Computed values

aqueous [AgCl₂]⁻ ion, linear, singlet by B3LYP-D4/C-PCM with no outer waters => highest harmonic wavenumber 305 cm-1
[Ga(C₅H₇O₂)(OH)(H₂O)₃]+ in water, octahedral, singlet, ligand bound by 2 carbonyl O; ligand, in any protonation state: acetylacetonate by B3LYP-D4/C-PCM with no outer waters => highest harmonic wavenumber 3818 cm-1
[Ir(OH)₃(H₂O)₃] dissolved in water, octahedral, singlet by B3LYP-D4/C-PCM with no outer waters => highest harmonic wavenumber 3774 cm-1
aqueous [Cr(C2H4NO2)(H2O)4]²⁺, octahedral, quartet, ligand bound by 1 amine N and 1 carboxyl O; ligand, in any protonation state: glycinate by B3LYP-D4/C-PCM with no outer waters => highest harmonic wavenumber 3795 cm-1
[In(C₅H₁₀NO₂S)(H₂O)₄]²⁺(aq), pentagonal bipyramidal, singlet, ligand bound by 1 amine N, 1 carboxyl O and 1 thioether S; ligand, in any protonation state: L-methioninate by B3LYP-D4/C-PCM with no outer waters => highest harmonic wavenumber 3816 cm-1
[Fe(CH₃N₅)₂(OH)₂(H₂O)₂]+ in water, distorted octahedral, sextet, ligand bound by 2 ring N, protonated at ring N ×2; ligand, in any protonation state: 5-aminotetrazolate by B3LYP-D4/C-PCM with no outer waters => highest harmonic wavenumber 3820 cm-1
[Mg(C₂H₄NO₂)(H₂O)₄]+ in water, octahedral, singlet, ligand bound by 1 amine N and 1 carboxyl O; ligand, in any protonation state: glycinate by B3LYP-D4/C-PCM with no outer waters => highest harmonic wavenumber 3842 cm-1
[VO₂(H₂O)₄]+ in water, distorted octahedral, singlet by B3LYP-D4/C-PCM with no outer waters => highest harmonic wavenumber 3829 cm-1
aqueous [MoO(OH)4]⁻, distorted square pyramidal, doublet by B3LYP-D4/C-PCM with no outer waters => highest harmonic wavenumber 3768 cm-1
aqueous [Fe(C₆H₄O₂)₂(H₂O)₂]⁻ ion, distorted octahedral, sextet, ligand bound by 4 phenolic O; ligand, in any protonation state: catecholate by B3LYP-D4/C-PCM with no outer waters => highest harmonic wavenumber 3828 cm-1
[Ge(HO₂)(OH)₃(H₂O)] dissolved in water, trigonal bipyramidal, singlet, ligand bound by 1 O, protonated at O; ligand, in any protonation state: peroxide by B3LYP-D4/C-PCM with no outer waters => highest harmonic wavenumber 3813 cm-1
[AgI(H₂O)] dissolved in water, linear, singlet by B3LYP-D4/C-PCM with no outer waters => highest harmonic wavenumber 3818 cm-1
[Sb(NH₃)(OH)₃] dissolved in water, seesaw, singlet by B3LYP-D4/C-PCM with no outer waters => highest harmonic wavenumber 3780 cm-1
[SiO₂(OH)₂]2− in water, tetrahedral, singlet by B3LYP-D4/C-PCM with no outer waters => highest harmonic wavenumber 3818 cm-1
[Ga(C₃H₃O₄)(H₂O)₅]²⁺(aq), octahedral, singlet, ligand bound by 1 carboxyl O, protonated at carboxyl O; ligand, in any protonation state: malonate by B3LYP-D4/C-PCM with no outer waters => highest harmonic wavenumber 3792 cm-1
aqueous [Hg(NO3)(H2O)5]⁺, octahedral, singlet, ligand bound by 1 O; ligand, in any protonation state: nitrate by B3LYP-D4/C-PCM with no outer waters => highest harmonic wavenumber 3817 cm-1
[CeF₄(OH)(H₂O)]2− in water, octahedral, doublet by B3LYP-D4/C-PCM with no outer waters => highest harmonic wavenumber 3861 cm-1
[Cu(CH₃S)(H₂O)₄]+ in water, square pyramidal, doublet, ligand bound by 1 thiol S; ligand, in any protonation state: methanethiolate by B3LYP-D4/C-PCM with no outer waters => highest harmonic wavenumber 3839 cm-1
[Ti(C₈H₅O₄)(OH)₃(H₂O)₂] dissolved in water, distorted octahedral, singlet, ligand bound by 1 carboxyl O, protonated at carboxyl O; ligand, in any protonation state: phthalate by B3LYP-D4/C-PCM with no outer waters => highest harmonic wavenumber 3813 cm-1
aqueous [PbF₃]⁻ ion, trigonal pyramidal, singlet by B3LYP-D4/C-PCM with no outer waters => highest harmonic wavenumber 359 cm-1
[Ta(H₃SiO₄)₂(OH)₃(H₂O)] dissolved in water, distorted octahedral, singlet, ligand bound by 2 O, protonated at O ×6; ligand, in any protonation state: silicate by B3LYP-D4/C-PCM with no outer waters => highest harmonic wavenumber 3824 cm-1
aqueous [Fe(C2H5O7P2)(OH)(H2O)3]⁻, octahedral, sextet, ligand bound by 2 phosphoryl O, protonated at alcohol O and phosphoryl O; ligand, in any protonation state: 1-hydroxyethane-1,1-diphosphonate by B3LYP-D4/C-PCM with no outer waters => highest harmonic wavenumber 3820 cm-1
[La(C₆H₄O₂)(H₂O)₇]+ in water, capped square antiprismatic, singlet, ligand bound by 2 phenolic O; ligand, in any protonation state: catecholate by B3LYP-D4/C-PCM with no outer waters => highest harmonic wavenumber 3842 cm-1
[Hf(C₂H₄NO₂)₂(OH)₂(H₂O)] dissolved in water, pentagonal bipyramidal, singlet, ligand bound by 2 amine N and 2 carboxyl O; ligand, in any protonation state: glycinate by B3LYP-D4/C-PCM with no outer waters => highest harmonic wavenumber 3884 cm-1
[Cu(C₆H₅N₃)(H₂O)₂]+ in water, distorted T-shaped, singlet, ligand bound by 1 ring N, protonated at ring N; ligand, in any protonation state: benzotriazole by B3LYP-D4/C-PCM with no outer waters => highest harmonic wavenumber 3838 cm-1
[Si(C₆H₅O₂)₂(OH)₂] dissolved in water, tetrahedral, singlet, ligand bound by 2 phenolic O, protonated at phenolic O ×2; ligand, in any protonation state: catecholate by B3LYP-D4/C-PCM with no outer waters => highest harmonic wavenumber 3812 cm-1
[Hf(SO₃)(OH)₂(H₂O)₃] dissolved in water, pentagonal bipyramidal, singlet, ligand bound by 2 O; ligand, in any protonation state: sulfite by B3LYP-D4/C-PCM with no outer waters => highest harmonic wavenumber 3841 cm-1
aqueous [Cu(NH2OH)(H2O)3]⁺, roughly seesaw, singlet, ligand bound by 1 amine N, protonated at O on N; ligand, in any protonation state: hydroxylamine by B3LYP-D4/C-PCM with no outer waters => highest harmonic wavenumber 3844 cm-1
aqueous [PbCl₂(OH)]⁻ ion, trigonal pyramidal, singlet by B3LYP-D4/C-PCM with no outer waters => highest harmonic wavenumber 3784 cm-1
[Co(C₂H₂O₂S)(H₂O)₄] dissolved in water, octahedral, quartet, ligand bound by 1 carboxyl O and 1 thiol S; ligand, in any protonation state: thioglycolate by B3LYP-D4/C-PCM with no outer waters => highest harmonic wavenumber 3832 cm-1
aqueous [Ga(NH2OH)(OH)(H2O)4]²⁺, octahedral, singlet, ligand bound by 1 O on N, protonated at amine N; ligand, in any protonation state: hydroxylamine by B3LYP-D4/C-PCM with no outer waters => highest harmonic wavenumber 3813 cm-1
[Sr(C₂H₄O₇P₂)(H₂O)₅]2− in water, distorted square antiprismatic, singlet, ligand bound by 1 alcohol OH and 2 phosphoryl O, protonated at coordinated alcohol O; ligand, in any protonation state: 1-hydroxyethane-1,1-diphosphonate by B3LYP-D4/C-PCM with no outer waters => highest harmonic wavenumber 3848 cm-1